First-principles data

| Compound | Space group | Case | Theory | Minimum nearest-neighbour distance for O [Å] |
|---|---|---|---|---|
| α-O | C2/m | started as C2/m | rVV10 | 1.227 |